Within r²SCAN+rVV10, α-PbO2-type TiO2 with 2 Nd for Ti and 1 O vacancy in 12 formula units (lowest arrangement found, stress-free, space group P1) (remark: not checked against measurements; the α-PbO2-type cell is partly reconstructed; the α-PbO2-type cell's phonons weren't tested) is found to have a mean distance between titanium and its coordinating neighbours of 1.913 Å, an ECN of Ti of 5.1, a mean distance between neodymium and its coordinating neighbours of 2.469 Å and an ECN of Nd of 7.9.
Within r²SCAN+rVV10, titanium-deficient F-doped rutile TiO2 (4 O-site F and 1 Ti vacancy in 8 f.u.) (most stable ordering identified (C2/m), optimized at zero stress) (remark: not checked against measurements) is found to have a mean distance between titanium and its coordinating neighbours of 1.929 Å, a min. Ti bond length of 1.783 Å, an ECN of Ti of 5.6, a Δr_max(Ti) from the ideal site of 0.17 Å, a Δr_max(O) from the ideal site of 0.13 Å and a Δr_max(F) from the ideal site of 0.21 Å.
brookite-type TiO2 in which zirconium replaces 1 of the titanium atoms in 16 formula units (fully relaxed, space group P1) was studied in r²SCAN+rVV10 (remark: not checked against measurements; the brookite cell's phonons weren't tested), where its mean distance between titanium and its coordinating neighbours equals 1.945 Å, its ECN of Ti equals 5.8, its mean distance between zirconium and its coordinating neighbours equals 2.065 Å and its ECN of Zr equals 5.9.
α-PbO2-type TiO2 co-doped with 1 Ca on Ti sites and 2 F on O sites in 8 formula units (relaxed to zero stress, lowest-energy configuration sampled, SG P1) was studied in r²SCAN+rVV10 (remark: not checked against measurements; the α-PbO2-type cell's phonons weren't tested), where its mean distance between titanium and its coordinating neighbours equals 1.923 Å, its ECN of Ti equals 5.1, its mean distance between calcium and its coordinating neighbours equals 2.229 Å and its ECN of Ca equals 5.8.
Within r²SCAN+rVV10, Sc/W co-substituted anatase TiO2 with 2 Sc and 1 W on the Ti sublattice per 8 f.u. (lowest-energy configuration found, relaxed to zero stress, space group Cm) (remark: not checked against measurements) is found to have a mean distance between titanium and its coordinating neighbours of 1.948 Å, a min. Ti bond length of 1.837 Å, an ECN of Ti of 5.8, a Δr_max(Ti) from the ideal site of 0.13 Å, a mean distance between scandium and its coordinating neighbours of 2.064 Å and a min. Sc bond length of 2.026 Å.
the 8-formula-unit anatase TiO2 supercell with 1 Zr substituted for Ti (P-42m film in (101) orientation, strained 0% along both in-plane directions) was studied in r²SCAN+rVV10 (remark: not checked against measurements), where its mean distance between titanium and its coordinating neighbours equals 1.949 Å, its min. Ti bond length equals 1.898 Å, its ECN of Ti equals 5.9, its Δr_max(Ti) from the ideal site equals 0.08 Å, its mean distance between zirconium and its coordinating neighbours equals 2.060 Å and its min. Zr bond length equals 2.036 Å.
Within r²SCAN+rVV10, the anatase polymorph of TiO2 doped substitutionally with 1 Ba (for Ti) and interstitially with 2 H per 16 formula units (relaxed to zero stress, lowest-energy configuration sampled, SG C2) (remark: not checked against measurements) is found to have a mean distance between titanium and its coordinating neighbours of 1.940 Å, an ECN of Ti of 5.7, a mean distance between barium and its coordinating neighbours of 2.518 Å, an ECN of Ba of 6, a mean distance between hydrogen and its coordinating neighbours of 0.971 Å and an ECN of H of 1.
a brookite (TiO2)_8 cell with 1 O missing and 2 Er occupying Ti positions (most stable ordering identified (P-1), optimized at zero stress) was studied in r²SCAN+rVV10 (remark: not checked against measurements; the brookite cell is partly reconstructed; the brookite cell's phonons weren't tested), where its mean distance between titanium and its coordinating neighbours equals 1.915 Å, its ECN of Ti equals 5.1, its mean distance between erbium and its coordinating neighbours equals 2.262 Å and its ECN of Er equals 6.8.
a periodic stack of TiO2 and ZrO2 (110) layers sharing one rutile lattice (period: 2 + 1 cation planes, stress: zero, space group: P-1) was studied in r²SCAN+rVV10 (remark: not checked against measurements; the rutile cell can't hold a distortion that may lower it), where its mean distance between titanium and its coordinating neighbours equals 1.947 Å, its min. Ti bond length equals 1.818 Å, its ECN of Ti equals 5.2, its Δr_max(Ti) from the ideal site equals 0.24 Å, its mean distance between zirconium and its coordinating neighbours equals 2.059 Å and its min. Zr bond length equals 2.032 Å.
Within r²SCAN+rVV10, TiO2 anatase (I41/amd film in (001) orientation, strained +1% along both in-plane directions) (remark: not checked against measurements) is found to have a mean distance between titanium and its coordinating neighbours of 1.952 Å, a min. Ti bond length of 1.943 Å, an ECN of Ti of 6, a Δr_max(Ti) from the ideal site of 0.00 Å and a Δr_max(O) from the ideal site of 0.02 Å.
Be-doped α-PbO2-type TiO2 (1 Be_Ti + 1 V_O per 12 f.u.) (relaxed to zero stress, lowest-energy configuration sampled, SG P1) was studied in r²SCAN+rVV10 (remark: not checked against measurements; the α-PbO2-type cell's phonons weren't tested), where its mean distance between titanium and its coordinating neighbours equals 1.929 Å, its ECN of Ti equals 5.3, its mean distance between beryllium and its coordinating neighbours equals 1.563 Å and its ECN of Be equals 3.
La-doped α-PbO2-type TiO2 (2 La_Ti + 1 V_O per 16 f.u.) (relaxed to zero stress, lowest-energy configuration sampled, SG P1) was studied in r²SCAN+rVV10 (remark: not checked against measurements; the α-PbO2-type cell is partly reconstructed; the α-PbO2-type cell's phonons weren't tested), where its mean distance between titanium and its coordinating neighbours equals 1.925 Å, its ECN of Ti equals 5.2, its mean distance between lanthanum and its coordinating neighbours equals 2.467 Å and its ECN of La equals 7.2.
anatase TiO2 with 2 La for Ti and 2 F for O in 8 formula units (lowest arrangement found, stress-free, space group P-1) was studied in r²SCAN+rVV10 (remark: not checked against measurements; the anatase cell is partly reconstructed), where its mean distance between titanium and its coordinating neighbours equals 1.906 Å, its min. Ti bond length equals 1.812 Å, its ECN of Ti equals 5.3, its Δr_max(Ti) from the ideal site equals 0.54 Å, its mean distance between lanthanum and its coordinating neighbours equals 2.442 Å and its min. La bond length equals 2.340 Å.
Within r²SCAN+rVV10, a (001) superlattice of rutile TiO2 and ZrO2 (3 and 3 cation planes in turn, stress-free, space group Amm2) (remark: not checked against measurements) is found to have a mean distance between titanium and its coordinating neighbours of 1.962 Å, a min. Ti bond length of 1.883 Å, an ECN of Ti of 5.7, a Δr_max(Ti) from the ideal site of 0.17 Å, a mean distance between zirconium and its coordinating neighbours of 2.086 Å and a min. Zr bond length of 2.043 Å.
rutile TiO2 with 2 Ga for Ti and 1 O vacancy in 24 formula units (lowest arrangement found, stress-free, space group Amm2) was studied in r²SCAN+rVV10 (remark: not checked against measurements), where its mean distance between titanium and its coordinating neighbours equals 1.949 Å, its min. Ti bond length equals 1.752 Å, its ECN of Ti equals 5.9, its Δr_max(Ti) from the ideal site equals 0.32 Å, its mean distance between gallium and its coordinating neighbours equals 1.916 Å and its min. Ga bond length equals 1.858 Å.
rutile TiO2 with 1 Ti replaced by La and 1 O by F in a supercell of 8 formula units (relaxed to zero stress, lowest-energy configuration sampled, SG P1) was studied in r²SCAN+rVV10 (remark: not checked against measurements; the rutile cell is partly reconstructed), where its mean distance between titanium and its coordinating neighbours equals 1.920 Å, its min. Ti bond length equals 1.775 Å, its ECN of Ti equals 5.3, its Δr_max(Ti) from the ideal site equals 0.58 Å, its mean distance between lanthanum and its coordinating neighbours equals 2.363 Å and its min. La bond length equals 2.289 Å.